tetragonal Ta3Cr [P4/mmm], neutral antisite tantalum on the chromium sublattice, 32-atom cell | DFT-HSE06 | average DOS within approximately ±0.4 eV of the Fermi level: 0.950 states/eV per atom
monoclinic IrIn [C2/m], (010)-oriented surface, 6.7 Å film | r²SCAN+SOC | work function Φ: 4.71 eV
GaAl3As4 [R3m], neutral As vacancy (site 8 of 8), 48-atom cell | r²SCAN+rVV10 | net magnetic moment of the simulation cell (spin only): 1 Bohr magnetons | maximum local spin moment: 0.139 Bohr magnetons
orthorhombic MgNi2O4 [Cmcm], germanium-for-nickel substitution, 1 in 12 | r²SCAN+rVV10 | average DOS within approximately ±0.4 eV of the Fermi level: 0.159 states/eV per atom | DOS spin polarization near EF: 93.58 % | net magnetic moment of the simulation cell (spin only): 12 Bohr magnetons | maximum local spin moment: 1.324 Bohr magnetons
monoclinic BaMgAu2Zn2 [C2/m], neutral oxygen interstitial, 24-atom cell | DFT-PBEsol | average DOS within approximately ±0.4 eV of the Fermi level: 0.370 states/eV per atom
monoclinic MgGeP2O8 [C2/m], neutral germanium monovacancy, 48-atom cell | r²SCAN+D3(BJ) | net magnetic moment of the simulation cell (spin only): 4 Bohr magnetons | maximum local spin moment: 0.601 Bohr magnetons
MgCd3HgTe5 [Cm], (010) surface, 6.9 Å film | DFT-PBEsol | surface energy per unit area: 0.29 J/m²
hexagonal Ru7Rh [P-6m2], manganese-for-ruthenium substitution (site 4 of 4), 14.3% Mn | DFT-PBEsol | average DOS within approximately ±0.4 eV of the Fermi level: 0.936 states/eV per atom
Nb5Ga3 [I4/mcm], (101) surface, 11.3 Å film | DFT-HSE06 | calculated bandgap energy: 0.00 eV; vs measured: bulk Nb5Ga3 (tetragonal, I4/mcm): band gap 0 eV (a metal, no gap)
AcBr2I [Cmcm], neutral Br vacancy, 24-atom cell, from the pure elements | rVV10 | defect formation enthalpy ΔHf: 4.04 eV
monoclinic W3MoO8 [Cm], neutral tungsten monovacancy (site 3 of 3), 36-atom cell | DFT-r2SCAN | average DOS within approximately ±0.4 eV of the Fermi level: 0.131 states/eV per atom
monoclinic Ca2CuGe2 [C2/m], hafnium-for-calcium substitution (11-fold site), 1 in 12 | rev-vdW-DF2 (remark: doubtful: it includes the strain energy of another functional's geometry) | substitution energy: 0.67 eV
MnAlSi [P4/nmm] | v2-sregTM | average DOS within approximately ±0.2 eV of the Fermi level: 0.334 states/eV per atom | DOS spin polarization near EF: -49.06 % | maximum local spin moment: 1.715 Bohr magnetons
BeO [P63/m], (0001) surface, 5.5 Å film | DFT-PBEsol | calculated min. direct gap: 5.903 eV; vs measured: bulk BeO (P63mc): band gap 10.59 eV (ground-state structure, not zinc-blende; at Γ)
MgSbAs [Cmc21] | DFT-r2SCAN | average volume per atom: 25.2 Å³ per atom
hexagonal ScPd2Zn3 [P6/mmm], cadmium-for-zinc substitution, 1 in 18 | DFT-r2SCAN | a-axis length: 5.092 Å | c-axis lattice parameter: 4.320 Å | average bond length at the dopant site (8 nearest neighbors): 2.675 Å | relative change in volume per atom: 1.279 %